PBE predicts that Fe2Pt in #139 has a total magnetic moment per atom of 2.01 μ_B/atom.

PBEsol predicts that Mn2OTe in #156 has a total magnetic moment per atom of 2.12 μ_B/atom.